Calculated properties

formula, space group, functional, remark, net magnetic moment [μB/atom]
Na8O18Si7, "R-3m, rhombohedral", r2SCAN meta-GGA, -, 0.0
As3SbTe6, "Cm, monoclinic", r2SCAN+rVV10, -, 0.0
B4K2O7, "P-1, triclinic", r2SCAN meta-GGA, -, 0.0
FeIn2Li3O6, "C2/m, monoclinic", r2SCAN+U, -, 0.0
Fe3Ge2Zr, "P6_3/mmc, hexagonal", r2SCAN meta-GGA, -, 0.0
ZrFe6Sn6, P6/mmm, r2SCAN meta-GGA, -, 0.0
Cs2Pt3S4, "Fmmm, orthorhombic", r2SCAN meta-GGA, -, 0.0
Hf3Rh4Ru, "Pbam, orthorhombic", DFT (PBEsol), -, 0.0
As4Cd3Rb2Sn, "Cm, monoclinic", r2SCAN+rVV10, -, 0.0
LiMgAlH6, P63, r2SCAN meta-GGA, -, 0.0
Ge2MgNi3, "P6_3/mmc, hexagonal", r2SCAN meta-GGA, -, 0.0
KSbO3-type Bi3O11Ru3, -, r2SCAN meta-GGA, the magnetic order is undecided, 0.0
NP3Sr6, "Ia-3, cubic", r2SCAN meta-GGA, -, 0.0
MnNa2O8Sn3, "R3m, rhombohedral", HSE06 hybrid DFT, -, 0.0
Ba3O7Ti2, "Fmm2, orthorhombic", r2SCAN meta-GGA, -, 0.0
Nb2OsTc, "Fm-3m, cubic", revTPSS, -, 0.0
CGaV3, "Cmcm, orthorhombic", r2SCAN meta-GGA, -, 0.0
CaP2Zr, "R-3m, rhombohedral", r2SCAN meta-GGA, -, 0.0
Co2Ga2Ge, P-3m1, r2SCAN meta-GGA, -, 0.0
As3La4, "I-43d, cubic", r2SCAN+rVV10, -, 0.0
Nb2C, Pbcn, r2SCAN meta-GGA, -, 0.0
InLiO6Si2 pyroxene, -, r2SCAN+rVV10, -, 0.0
B2C4Ca, "Amm2, orthorhombic", r2SCAN meta-GGA, -, 0.0
BCa3O3Sb, "P6_3/mmc, hexagonal", r2SCAN+rVV10, -, 0.0